- orthorhombic WMo₃Se₄Te₄ (space group No. 25), point defect Ta_Mo (site 3 of 3), site fraction 1/6: r²SCAN+rVV10 calculated widest DOS gap near the Fermi level E_F 0.656 eV, calculated highest occupied to lowest unoccupied eigenvalue gap 0.000 eV
- monoclinic Mg₂Cd₃SSe₄ (space group No. 8), point defect V_Se× (site 2 of 4), 30-atom supercell: MN12-SX calculated widest DOS gap near the Fermi level E_F 2.207 eV, calculated highest occupied to lowest unoccupied eigenvalue gap 2.207 eV